Computed values

Within rev-vdW-DF2, HCO adsorbed on Rh(111) precovered with 3.0 PF3 per nm² (1.01 nm² cell) (remark: this method missed its lab check on clean surfaces; an adsorbed state may be short-lived) is found to have an E_ads − E_ads(clean surface), positive if weaker of -0.02 eV.

Within r²SCAN+rVV10//rev-vdW-DF2, Si3H8/Mo3Si(110) (Si-terminated, Si precoverage 8.9 nm⁻²) (A = 1.35 nm²) (remark: the same calculation in rev-vdW-DF2 missed its lab check on clean surfaces; it may split as it lands; it binds differently on the clean surface) is found to have an E_ads − E_ads(clean surface), positive if weaker of 1.72 eV.

Within rev-vdW-DF2, NH2 adsorbed on Mo(110) precovered with 1.1 PhMe per nm² (1.75 nm² cell) (remark: this method missed its lab check on clean surfaces; the clean surface's cell may differ in width) is found to have an E_ads − E_ads(clean surface), positive if weaker of 0.08 eV.

Within RPBE//rev-vdW-DF2, SiHCl3 adsorbed on Co/Si-terminated CoSi(100) precovered with 2.6 acac per nm² (1.56 nm² cell, acac: acetylacetonate) (remark: the same calculation in rev-vdW-DF2 missed its lab check on clean surfaces; a pose with a barely broken bond is lower; an adsorbed state may be short-lived; it may split as it lands; the clean surface's cell may differ in width; it binds differently on the clean surface) is found to have an E_ads − E_ads(clean surface), positive if weaker of 0.19 eV.

AlCl3 adsorbed on Al-terminated RuAl(100) precovered with 13.0 F per nm² (A = 1.07 nm²) was studied in r²SCAN+rVV10//rev-vdW-DF2 (remark: the same calculation in rev-vdW-DF2 missed its lab check on clean surfaces; the surface itself rearranges; the layer rearranges into a higher form than its reference, and a lower one may exist; it binds differently on the clean surface), where its E_ads − E_ads(clean surface), positive if weaker equals 0.90 eV.

Within RPBE//rev-vdW-DF2, atomic N adsorbed on Ru(0001) precovered with 1.9 (MeCp) per nm² (A = 1.59 nm²) (remark: the same calculation in rev-vdW-DF2 missed its lab check on clean surfaces; the clean surface's cell may differ in width) is found to have an E_ads − E_ads(clean surface), positive if weaker of -0.01 eV.

SiH2I adsorbed on Ni-terminated δ-Ni2Si(100) (axes b < a < c) precovered with 5.7 CO per nm² (1.05 nm² cell) was studied in r²SCAN+rVV10//rev-vdW-DF2 (remark: the same calculation in rev-vdW-DF2 missed its lab check on clean surfaces; the layer rearranges into a higher form than its reference, and a lower one may exist; a pose with a barely broken bond is lower; an adsorbed state may be short-lived), where its E_ads − E_ads(clean surface), positive if weaker equals 0.89 eV.

Within optB88-vdW//rev-vdW-DF2, MeCp-precovered Ir(111) (1.9 ligands/nm²) with adsorbed CH2CH2I (A = 1.61 nm²) (remark: the same calculation in rev-vdW-DF2 missed its lab check on clean surfaces; the clean surface's cell may differ in width) is found to have an E_ads − E_ads(clean surface), positive if weaker of 0.21 eV.

SiH3N(CH3)2 adsorbed on Si-terminated MnP-type RhSi(011) (axes b < a < c) precovered with 10.1 F per nm² (A = 1.58 nm²) was studied in r²SCAN+rVV10//rev-vdW-DF2 (remark: the same calculation in rev-vdW-DF2 missed its lab check on clean surfaces; the surface itself rearranges; the layer rearranges into a lower form than its reference; it may split as it lands; an adsorbed state may be short-lived; the layer has a lower arrangement that the search missed; may include a further rebuilding of the surface; it binds differently on the clean surface), where its E_ads − E_ads(clean surface), positive if weaker equals 0.96 eV.

Within RPBE//rev-vdW-DF2, SiH3SiH2 adsorbed on Si-terminated TaSi2(10-12) precovered with 7.9 Br per nm² (A = 1.53 nm²) (remark: the same calculation in rev-vdW-DF2 missed its lab check on clean surfaces; the surface itself rearranges; an adsorbed state may be short-lived; the layer has a lower arrangement that the search missed; may include a further rebuilding of the surface; the clean surface was searched harder than the layer) is found to have an E_ads − E_ads(clean surface), positive if weaker of 2.17 eV.

TiI4 on Si-terminated C54 TiSi2(111) with preadsorbed CH3 (8.8 nm⁻²) (A = 1.36 nm²) was studied in optB88-vdW//rev-vdW-DF2 (remark: the same calculation in rev-vdW-DF2 missed its lab check on clean surfaces; the surface itself rearranges; an adsorbed state may be short-lived; may include a further rebuilding of the surface; it binds differently on the clean surface), where its E_ads − E_ads(clean surface), positive if weaker equals 0.64 eV.

AlCl3 adsorbed on Al-terminated θ-CuAl2(001) precovered with 2.2 Me-amd per nm² (1.83 nm² cell, Me-amd: N,N'-dimethylacetamidinate) was studied in rev-vdW-DF2 (remark: this method missed its lab check on clean surfaces; the layer has a lower arrangement that the search missed; the clean surface's cell may differ in width), where its E_ads − E_ads(clean surface), positive if weaker equals -0.42 eV.

Within rev-vdW-DF2, Al(C2H5)3 adsorbed on the N(CH3)2-precovered (3.4 nm⁻²), Al/Sc-terminated Al3Sc(111) surface (A = 1.16 nm²) (remark: this method missed its lab check on clean surfaces; it binds differently on the clean surface) is found to have an E_ads − E_ads(clean surface), positive if weaker of 0.86 eV.

Within optB88-vdW//rev-vdW-DF2, SiCl4 adsorbed on Si-terminated IrSi(011) (axes b < a < c) precovered with 19.1 Ir per nm² (A = 1.57 nm²) (remark: the same calculation in rev-vdW-DF2 missed its lab check on clean surfaces; the surface itself rearranges; it binds differently on the clean surface) is found to have an E_ads − E_ads(clean surface), positive if weaker of -0.16 eV.